- 4-atom titanium cluster on the (0001) surface of ruthenium, not reacted with the substrate: RPBE (remark: the same calculation in r2SCAN+rVV10 missed its lab check) energy of the heaped or upright form less the flat-lying form 3.24 eV
- a 2-atom Ag cluster on bare TiC(100), unreacted with the surface: DFT-PBEsol (remark: the same calculation in r2SCAN+rVV10 missed its lab check) energy of the heaped or upright form less the flat-lying form 0.60 eV
- 5-atom Co cluster on α-cristobalite SiO2(101) with 4.9 F per 100 Å², not reacted with the substrate: r²SCAN+rVV10 (remark: this method missed its lab check; rests on an intact structure that is metastable against reacting with the surface; the flat form isn't level) energy of the heaped or upright form less the flat-lying form -1.38 eV
- a 4-atom Ag cluster on monolayer 1T-HfS2, unreacted with the surface: r²SCAN+rVV10 in VASP (remark: this method missed its lab check) energy of the heaped or upright form less the flat-lying form -0.53 eV
- Rh cluster of 4 atoms on β-Si3N4(10-10) carrying 4.5 NH2/nm² and 4.5 NH/nm², not reacted with the substrate: DFT-PBEsol (remark: the same calculation in r2SCAN+rVV10 missed its lab check; may include a change of the surface itself; an atom lies within the surface; a lower flat form between the capping groups may have been missed; the flat form isn't level) energy of the heaped or upright form less the flat-lying form -1.12 eV
- 6-atom cobalt cluster on the (111) surface of iridium, not reacted with the substrate: r²SCAN+rVV10 (remark: this method missed its lab check; a larger cell may hold a lower, longer shape) energy of the heaped or upright form less the flat-lying form 0.85 eV
- In_5/ZrN(100) (clean surface), not reacted with the substrate: RPBE (remark: the same calculation in r2SCAN+rVV10 missed its lab check; the program warned about an electronic state) energy of the heaped or upright form less the flat-lying form 0.20 eV
- Rh_5 cluster supported on a MoS2 monolayer, not reacted with the substrate: r²SCAN+rVV10 (remark: this method missed its lab check) energy of the heaped or upright form less the flat-lying form -0.48 eV